Computed values

LaRh$_{4}$As$_{3}$ [P4/mmm] was studied in DFT-r2SCAN, where its bulk modulus K equals 128 GPa.
Mn$_{2}$Rh$_{5}$AlB$_{2}$ [P4/mbm] was studied in DFT-r2SCAN, where its Mn-3d N(E$_{F}$) per eV per Mn atom equals 0.18, its Rh-4d N(E$_{F}$) per eV per Rh atom equals 0.32, its Al-3p N(E$_{F}$) per eV per Al atom equals 0.19 and its B-2p N(E$_{F}$) per eV per B atom equals 0.14.
Within DFT-r2SCAN, Hf$_{8}$In [I4/mmm] is found to have an absorptive part of the interband relative permittivity at 0.5 eV of 71, an absorptive part of the interband relative permittivity at 0.75 eV of 64, an absorptive part of the interband relative permittivity at 1 eV of 44, an absorptive part of the interband relative permittivity at 1.25 eV of 38, an absorptive part of the interband relative permittivity at 1.5 eV of 30 and an absorptive part of the interband relative permittivity at 2 eV of 19.
Within DFT-r2SCAN, TbNi12B6 [R-3m, No. 166] is found to have a bare plasma frequency ω$_{pl}$ of 3.34 eV, a root-mean-square Fermi velocity of 3.02 ×10⁵ m/s, a resistivity–mean free path product (ρλ) of 13.8 ×10⁻¹⁶ Ω m², a min. plasma freq. of 3.21 eV, a largest principal plasma frequency of 3.58 eV and a ρλ along the most favorable axis of 12.3 ×10⁻¹⁶ Ω m².
La$_{2}$ZnSn$_{2}$ [C2/m] was studied in DFT-HSE06, where its calculated bandgap equals 0.00 eV.
CuNb(PO$_{4}$)$_{2}$ [P2$_{1}$/m] was studied in DFT-HSE06, where its calculated bandgap equals 1.19 eV.
GaTiVO6 [P42nm] was studied in r²SCAN shifted to the HSE06 gap, where its calculated onset energy in excess of the band gap E$_{g}$ equals 0.46 eV, its energy at which direct absorption first reaches 10 per micrometre equals 3.11 eV, its α$_{dir}$(589 nm) equals 0.00 per μm and its ideal solar conversion efficiency of a 0.5 micron thick PV cell without phonon-assisted absorption equals 6.4 %.
Within DFT-r2SCAN, Ca3MgAu6Ge4 [Imm2] is found to have a spectral position of the reflectivity minimum of 570 nm and a reflectance at the local minimum of the reflection spectrum of 50 %.
C$_{10}$H$_{6}$CuN$_{4}$NiS$_{4}$ [P4$_{2}$/mmc] was studied in r²SCAN+rVV10, where its VB1–VB2 splitting in the spin channel of the VBM equals 0.11 eV.
TlNBr [P2$_{1}$/c] was studied in r²SCAN+rVV10, where its Tl 6s orbital occupancy per atom equals 1.9, its barycentre of the filled part of the Tl 6s band referenced to the valence band edge E$_{v}$ equals -3.54 eV, its Tl 6p orbital occupancy per atom equals 0.7, its barycentre of the filled part of the Tl 6p band referenced to the valence band edge E$_{v}$ equals -1.89 eV, its N 2p orbital occupancy per atom equals 3.0 and its barycentre of the filled part of the N 2p band referenced to the valence band edge E$_{v}$ equals -6.47 eV.
Within DFT-r2SCAN, TbCuSb$_{2}$ [P4/nmm] is found to have a spectral position of the reflectivity minimum of 470 nm and a reflectance at the local minimum of the reflection spectrum of 46 %.
Within DFT-r2SCAN, TiIrAu [C2/m] is found to have a mean Bader effective charge Q$_{B}$ of Ti of 1.57 e, a mean Bader effective charge Q$_{B}$ of Ir of -0.86 e and a mean Bader effective charge Q$_{B}$ of Au of -0.72 e.
Within DFT-r2SCAN, SrMg2In4Al [R-3m] is found to have an energy width ΔE of the hyperbolic window of 0.00 eV and an average interband ε₂ between 800 and 2500 nm of 64.
Within DFT-r2SCAN, Y$_{2}$MgIn [Fm$\bar{3}$m] is found to have an absorptive part of the interband relative permittivity at 3 eV of 13 and an absorptive part of the interband relative permittivity at 5 eV of 4.7.
Within DFT-r2SCAN, Zr$_{2}$Ir$_{3}$PtSi$_{4}$ [P$\bar{4}$m2] is found to have a bare plasma frequency ω$_{pl}$ of 3.86 eV, a root-mean-square Fermi velocity of 5.72 ×10⁵ m/s, a resistivity–mean free path product (ρλ) of 19.2 ×10⁻¹⁶ Ω m², a min. plasma freq. of 3.22 eV, a largest principal plasma frequency of 4.15 eV and a ρλ along the most favorable axis of 16.7 ×10⁻¹⁶ Ω m².
Within DFT-r2SCAN, Pd2AgSb2 [C2/m] is found to have a mean Bader effective charge Q$_{B}$ of Pd of -0.38 e, a mean Bader effective charge Q$_{B}$ of Ag of 0.04 e and a mean Bader effective charge Q$_{B}$ of Sb of 0.36 e.
NiGa [P6/mmm] was studied in DFT-r2SCAN, where its unscreened free-carrier plasma energy ħω_p equals 5.60 eV, its minimum Drude plasma frequency over polarization directions equals 3.08 eV, its energy of the lowest-lying plasmon equals 14.75 eV, its plasmonic quality factor −ε$_{1}$/ε$_{2}$ at 633 nm equals 0.42, its solar absorptance at zero transmittance equals 36 % and its visible light transmission (VLT) through a 10 nm film equals 29 %.
Within DFT-r2SCAN, Ti$_{2}$TaAl [Cmcm] is found to have a Ti 3d orbital occupancy per atom of 2.9, an occupied Ti 3d band center relative to the Fermi level of -1.35 eV, a Ta 5d orbital occupancy per atom of 4.2, an occupied Ta 5d band center relative to the Fermi level of -1.53 eV, an Al 3p orbital occupancy per atom of 2.6 and an occupied Al 3p band center relative to the Fermi level of -2.43 eV.
Within r²SCAN+rVV10, Rb4Sc3USe8 [R-3m, No. 166] is found to have a DOS at the Fermi level of 0.072 per eV per atom.
Within DFT-r2SCAN, SrCaMg6 [Amm2] is found to have an energy width ΔE of the hyperbolic window of 0.00 eV and an average interband ε₂ between 800 and 2500 nm of 42.
Within DFT-r2SCAN, Ta$_{4}$W$_{3}$Ir [Pmmm] is found to have a mean Bader effective charge Q$_{B}$ of Ta of 0.93 e, a mean Bader effective charge Q$_{B}$ of W of -0.66 e and a mean Bader effective charge Q$_{B}$ of Ir of -1.72 e.
Within DFT-r2SCAN, TaMoRh$_{6}$ [P4/mmm] is found to have an intensity reflection coefficient at 450 nm of 66 %, an intensity reflection coefficient at 550 nm of 69 %, an intensity reflection coefficient at 633 nm of 66 % and an intensity reflection coefficient at 650 nm of 66 %.
LiInWF6 [C2/c] was studied in r²SCAN+U, where its minimum tungsten–fluorine bond distance d$_{min}$ equals 1.95 angstrom, its minimum lithium–fluorine bond distance d$_{min}$ equals 1.97 angstrom and its minimum indium–fluorine bond distance d$_{min}$ equals 2.67 angstrom.
Tl$_{3}$TaSe$_{3}$S [R3m] was studied in r²SCAN+rVV10, where its Tl 6s orbital occupancy per atom equals 1.9, its barycentre of the filled part of the Tl 6s band referenced to the valence band edge E$_{v}$ equals -4.01 eV, its Tl 6p orbital occupancy per atom equals 1.0, its Ta 5d orbital occupancy per atom equals 3.6, its Se 4p orbital occupancy per atom equals 4.5 and its barycentre of the filled part of the Se 4p band referenced to the valence band edge E$_{v}$ equals -1.70 eV.
C$_{18}$H$_{9}$F$_{4}$NO$_{2}$ [P$\bar{1}$] was studied in r²SCAN+rVV10, where its splitting of the top two valence bands equals 0.25 eV.
La3Co3Ga [Cmcm] was studied in DFT-r2SCAN, where its max. atomic-sphere spin moment m$_{s}$ equals 1.55 μ_B and its min E(other magnetic orders) − min E(altermagnetic orders) equals -119 meV per magnetic atom.
Within r²SCAN + spin-orbit coupling, RaIn2F8 [C2/m] is found to have a valence-band spin splitting Δ$_{v}$ of 0.00 meV, an α (VB spin splitting) of 0.00 eV Å, a spin splitting of the conduction band of 0.00 meV and a spin-splitting coefficient α$_{CB}$ of 0.00 eV Å.
LaPd$_{2}$Ag [Pmmn] was studied in DFT-r2SCAN, where its minimum palladium–silver bond distance d$_{min}$ equals 2.78 angstrom and its minimum lanthanum–palladium bond distance d$_{min}$ equals 3.07 angstrom.
Y$_{6}$Cu$_{5}$Al [Cmmm] was studied in DFT-r2SCAN, where its energy width ΔE of the hyperbolic window equals 0.00 eV and its average interband ε₂ between 800 and 2500 nm equals 34.
Within DFT-r2SCAN, Sc3Rh5Si2 [P4/mbm] is found to have an absorptive part of the interband relative permittivity at 0.5 eV of 76, an absorptive part of the interband relative permittivity at 0.75 eV of 41, an absorptive part of the interband relative permittivity at 1 eV of 26, an absorptive part of the interband relative permittivity at 1.25 eV of 19, an absorptive part of the interband relative permittivity at 1.5 eV of 16 and an absorptive part of the interband relative permittivity at 2 eV of 13.
Within DFT-r2SCAN, RhSi$_{2}$O(PO$_{4}$)$_{3}$ [P321] is found to have a cell volume per atom of 13.2 Å³ per atom.
K$_{2}$LaBiO$_{4}$ [P2/m] was studied in DFT-r2SCAN, where its E above hull equals 57 meV per atom, its cohesion energy equals 4.55 eV/atom, its theoretical density equals 5.67 g/cm3 and its ΔH$_{f}$ (incl. SOC) equals -2.078 eV/atom.